DFT results

harmonic transition-state theory on rev-vdW-DF2 predicts that the reaction Mo((CH3)3CN)(N(CH3)2)* → Mo(N(CH3)2)* + (CH3)3CN* on Mo(321) (remark: this method missed its lab check on barriers; a ligand is bound by another atom than usual) has a log10(k<sub>1</sub>/s⁻¹), forward step, T = 200 °C of 6.0, a log10(k<sub>1</sub>/s⁻¹), forward step, T = 300 °C of 7.3 and a log10(k<sub>1</sub>/s⁻¹), forward step, T = 400 °C of 8.2.
harmonic transition-state theory on optB88-vdW//rev-vdW-DF2 predicts that B–N bond scission of BN* to B* + N* over Ir(111) (remark: the same calculation in rev-vdW-DF2 missed its lab check on barriers) has a log10(k<sub>1</sub>/s⁻¹), forward step, T = 200 °C of 1.7, a log10(k<sub>1</sub>/s⁻¹), forward step, T = 300 °C of 3.7, a log10(k<sub>1</sub>/s⁻¹), forward step, T = 400 °C of 5.0 and a log10 of the reverse rate coefficient in s⁻¹ per surface site at 300 °C, for unit coverages of the reacting species of 0.7.
harmonic transition-state theory on RPBE//rev-vdW-DF2 gives the reaction MoCl5* → MoCl4* + Cl* on Mo/N-terminated β-Mo2N(001) (remark: it probably has a faster way to split) a log10(k<sub>1</sub>/s⁻¹), forward step, T = 200 °C of 9.1, a log10(k<sub>1</sub>/s⁻¹), forward step, T = 300 °C of 9.8, a log10(k<sub>1</sub>/s⁻¹), forward step, T = 400 °C of 10.2, a log10 of the reverse rate coefficient in s⁻¹ per surface site at 300 °C, for unit coverages of the reacting species of 2.3 and a common logarithm of the reaction probability per molecule striking the surface from the gas at 300 °C of 0.0.
harmonic transition-state theory on optB88-vdW//rev-vdW-DF2 gives CH<sub>3</sub>NCH* → CH<sub>3</sub>N* + CH* on Si-terminated Mo<sub>3</sub>Si(110) (remark: the same calculation in rev-vdW-DF2 missed its lab check on barriers) a log10(k<sub>1</sub>/s⁻¹), forward step, T = 200 °C of 4.2, a log10(k<sub>1</sub>/s⁻¹), forward step, T = 300 °C of 5.8, a log10(k<sub>1</sub>/s⁻¹), forward step, T = 400 °C of 7.0 and a log10 of the reverse rate coefficient in s⁻¹ per surface site at 300 °C, for unit coverages of the reacting species of 2.9.
harmonic transition-state theory on RPBE//rev-vdW-DF2 gives chlorine transfer from adsorbed MoO<sub>2</sub>Cl<sub>2</sub> to the Si-terminated (10-11) surface of hexagonal MoSi<sub>2</sub> to form adsorbed MoO<sub>2</sub>Cl a log10(k<sub>1</sub>/s⁻¹), forward step, T = 200 °C of 9.5, a log10(k<sub>1</sub>/s⁻¹), forward step, T = 300 °C of 10.0, a log10(k<sub>1</sub>/s⁻¹), forward step, T = 400 °C of 10.3, a log10 of the reverse rate coefficient in s⁻¹ per surface site at 300 °C, for unit coverages of the reacting species of 6.1 and a common logarithm of the reaction probability per molecule striking the surface from the gas at 300 °C of 0.0.
harmonic transition-state theory on RPBE//rev-vdW-DF2 predicts that the reaction CCHCH2CC* + O* → CCHCHCC* + OH* on Ru(0001) has a log10 of the forward rate coefficient in s⁻¹ per surface site at 200 °C, for unit coverages of the reactants of -3.0, a log10 of the forward rate coefficient in s⁻¹ per surface site at 300 °C, for unit coverages of the reactants of -0.2, a log10 of the forward rate coefficient in s⁻¹ per surface site at 400 °C, for unit coverages of the reactants of 1.8 and a log10 of the reverse rate coefficient in s⁻¹ per surface site at 300 °C, for unit coverages of the reacting species of 4.5.
harmonic transition-state theory on RPBE//rev-vdW-DF2 gives WF<sub>6</sub>(a) + H(a) → WF<sub>5</sub>(a) + HF(a) on tetragonal WSi<sub>2</sub>(112) (Si-terminated) (remark: only an estimate, as no saddle converged; further bonds break past the saddle) a log10 of the forward rate coefficient in s⁻¹ per surface site at 200 °C, for unit coverages of the reactants of -8.4, a log10 of the forward rate coefficient in s⁻¹ per surface site at 300 °C, for unit coverages of the reactants of -4.9, a log10 of the forward rate coefficient in s⁻¹ per surface site at 400 °C, for unit coverages of the reactants of -2.5 and a log10 of the reverse rate coefficient in s⁻¹ per surface site at 300 °C, for unit coverages of the reacting species of 2.9.
harmonic transition-state theory on optB88-vdW//rev-vdW-DF2 predicts that HCN* → CN* + H* on the Sc/Si-terminated ScSi(010) surface (lattice constants c < a < b) (remark: the same calculation in rev-vdW-DF2 missed its lab check on barriers; the program warned about an electronic state) has a log10(k<sub>1</sub>/s⁻¹), forward step, T = 200 °C of 8.2, a log10(k<sub>1</sub>/s⁻¹), forward step, T = 300 °C of 9.1, a log10(k<sub>1</sub>/s⁻¹), forward step, T = 400 °C of 9.8, a log10 of the reverse rate coefficient in s⁻¹ per surface site at 300 °C, for unit coverages of the reacting species of 2.1 and a common logarithm of the reaction probability per molecule striking the surface from the gas at 300 °C of 0.0.
harmonic transition-state theory on r2SCAN+rVV10//rev-vdW-DF2 gives the reaction Si2* → 2 Si* on Ru/Si-terminated CsCl-type RuSi(110) (remark: the same calculation in rev-vdW-DF2 missed its lab check on barriers) a log10(k<sub>1</sub>/s⁻¹), forward step, T = 200 °C of 2.9, a log10(k<sub>1</sub>/s⁻¹), forward step, T = 300 °C of 4.7, a log10(k<sub>1</sub>/s⁻¹), forward step, T = 400 °C of 6.0 and a log10 of the reverse rate coefficient in s⁻¹ per surface site at 300 °C, for unit coverages of the reacting species of 8.0.
harmonic transition-state theory on rev-vdW-DF2 gives acetylacetonate release SiClOC(CH<sub>3</sub>)(CHC(CH<sub>3</sub>)(O))* → acac* + SiCl* on mixed Ni/Si-terminated NiSi(111) (acac: acetylacetonate) (remark: this method missed its lab check on barriers; the barrier may be too low, as DFT didn't follow the whole path) a log10(k<sub>1</sub>/s⁻¹), forward step, T = 200 °C of 7.7, a log10(k<sub>1</sub>/s⁻¹), forward step, T = 300 °C of 8.8, a log10(k<sub>1</sub>/s⁻¹), forward step, T = 400 °C of 9.6 and a log10 of the reverse rate coefficient in s⁻¹ per surface site at 300 °C, for unit coverages of the reacting species of 3.3.
harmonic transition-state theory on RPBE//rev-vdW-DF2 predicts that the reaction AlCpCl* → Al(Cp)* + Cl* on Al-terminated γ-TiAl(110) has a log10(k<sub>1</sub>/s⁻¹), forward step, T = 200 °C of 10.1, a log10(k<sub>1</sub>/s⁻¹), forward step, T = 300 °C of 10.6, a log10(k<sub>1</sub>/s⁻¹), forward step, T = 400 °C of 10.9 and a log10 of the reverse rate coefficient in s⁻¹ per surface site at 300 °C, for unit coverages of the reacting species of 10.9.
harmonic transition-state theory on RPBE//rev-vdW-DF2 gives AlH(CH<sub>3</sub>)Cl(ads) → Al(CH<sub>3</sub>)Cl(ads) + H(ads) on IrAl(110) with mixed Al/Ir termination (remark: a bond is so stretched that an adsorbate may be little more than its pieces; no saddle was found on the path) a log10(k<sub>1</sub>/s⁻¹), forward step, T = 200 °C of 11.5, a log10(k<sub>1</sub>/s⁻¹), forward step, T = 300 °C of 11.9 and a log10(k<sub>1</sub>/s⁻¹), forward step, T = 400 °C of 12.2.